Computed values

A neutral Se-on-Te antisite defect (Se_Te) in Hf3S2SeTe3 (space group P31m) (calculated in a cell of 27 atoms) was studied in rVV10, where its density of states within about 0.4 eV of the Fermi energy equals 0.219 states/eV per atom.
Within r²SCAN+SOC, the neutral Sn vacancy (V_Sn) in Sc4Ru2GaSn (space group R-3m) (calculated in a cell of 32 atoms) is found to have a density of states within about 0.4 eV of the Fermi energy of 0.499 states/eV per atom.
An Ag dopant on a Rh site (Ag_Rh) in YRhPt (space group C2/m) (1 out of 12) was studied in r²SCAN, where its density of states within about 0.4 eV of the Fermi energy equals 0.705 states/eV per atom.
The neutral B vacancy (V_B) in Ni7B3 (space group P63mc) (calculated in a cell of 40 atoms) was studied in HSE, where its density of states within about 0.4 eV of the Fermi energy equals 0.364 states/eV per atom.
A Cl dopant on a P site (Cl_P) (8-fold site) in alpha-tungsten diphosphide (doped with 12.5% chlorine) was studied in GGA-PBEsol, where its density of states within about 0.4 eV of the Fermi energy equals 0.340 states/eV per atom.
Au2Zn3Sn2 (space group P63/mmc) was studied in HSE03, where its density of states within about 0.4 eV of the Fermi energy equals 0.307 states/eV per atom.
Within r²SCAN, LaFe5Al7 (space group C2) is found to have a density of states within about 0.4 eV of the Fermi energy of 0.485 states/eV per atom, a spin polarization ratio near the Fermi energy of -32.65 % and a highest spin moment of any atom of 2.762 Bohr magnetons.
Mg3Au2Zn (space group P4/mmm) was studied in r²SCAN+SOC (remark: doubtful), where its density of states within about 0.4 eV of the Fermi energy equals 0.260 states/eV per atom.
Within AM05, Mg4Rh3Ni (space group R-3m) is found to have a density of states within about 0.4 eV of the Fermi energy of 0.658 states/eV per atom.
Mg2Ru2P (space group C2/m) was studied in r²SCAN, where its density of states within about 0.4 eV of the Fermi energy equals 0.337 states/eV per atom.
Within r²SCAN+rVV10+SOC, Ga4N3As (space group Pm) is found to have a density of states within about 0.4 eV of the Fermi energy of 0.041 states/eV per atom.
Within vdW-DF2, BaAgAlGe2 (space group I-4m2) is found to have a density of states within about 0.4 eV of the Fermi energy of 0.341 states/eV per atom.
Within r²SCAN, a Sc dopant on a Nb site (Sc_Nb) in YNbSi (space group P4/nmm) (1 out of 8) is found to have a density of states within about 0.4 eV of the Fermi energy of 0.742 states/eV per atom.
Within r²SCAN, Ca3AuIn3Si2 (space group P-62m) is found to have a density of states within about 0.4 eV of the Fermi energy of 0.197 states/eV per atom.
Within DFT-LDA, a Mn dopant on a Ti site (Mn_Ti) in TiCo2NiSi5 (space group P3m1) (1 out of 4) is found to have a density of states within about 0.4 eV of the Fermi energy of 0.381 states/eV per atom, a spin polarization ratio near the Fermi energy of 0.90 %, a cell spin magnetic moment of 0.439 Bohr magnetons and a highest spin moment of any atom of 0.585 Bohr magnetons.
Within r²SCAN, a neutral Ir vacancy in Y2Ir3Rh (space group R-3m) (24-atom cell) is found to have a density of states within about 0.4 eV of the Fermi energy of 0.671 states/eV per atom.
Within TASK, the neutral Sc self-interstitial (Sc_i) in Sc3IrO7 (space group C2221) (calculated in a cell of 44 atoms) (remark: not the ground state) is found to have a density of states within about 0.4 eV of the Fermi energy of 0.137 states/eV per atom, a spin polarization ratio near the Fermi energy of -90.38 %, a cell spin magnetic moment of 5 Bohr magnetons and a highest spin moment of any atom of 1.013 Bohr magnetons.
Within rMS-RPBEl, a Na dopant on a Ta site (Na_Ta) in L12 TaRh3 (space group Pm-3m) (1 out of 8) is found to have a density of states within about 0.4 eV of the Fermi energy of 0.641 states/eV per atom.
Si substituting for C in NbCrGaC (space group P63mc) (1 in 8) was studied in GGA-PBEsol, where its density of states within about 0.4 eV of the Fermi energy equals 0.641 states/eV per atom.
The neutral N interstitial (N_i) in MnPd14Ga (space group P4/mmm) (calculated in a cell of 32 atoms) was studied in v2-sregTM, where its density of states within about 0.4 eV of the Fermi energy equals 1.046 states/eV per atom, its spin polarization ratio near the Fermi energy equals -1.95 %, its cell spin magnetic moment equals 9.495 Bohr magnetons and its highest spin moment of any atom equals 3.948 Bohr magnetons.
Hf4TiMoSi4 (space group P4/m) was studied in vdW-DF-C09, where its density of states within about 0.4 eV of the Fermi energy equals 0.526 states/eV per atom.
Sc2ZrNiCu2Al3 (space group Amm2) was studied in r²SCAN, where its density of states within about 0.4 eV of the Fermi energy equals 0.531 states/eV per atom.
The neutral Fe vacancy (V_Fe) (next to 2 Mn and 10 Ni) in MnFe3Ni8 (space group F222) (calculated in a cell of 36 atoms) was studied in GGA-PBEsol, where its density of states within about 0.4 eV of the Fermi energy equals 1.079 states/eV per atom, its spin polarization ratio near the Fermi energy equals -33.08 %, its cell spin magnetic moment equals 45.48 Bohr magnetons and its highest spin moment of any atom equals 3.098 Bohr magnetons.
Cu substituting for Cr in Cr6AlP (space group Pm-3) (1 in 24) was studied in DFT-LDA, where its density of states within about 0.4 eV of the Fermi energy equals 0.763 states/eV per atom.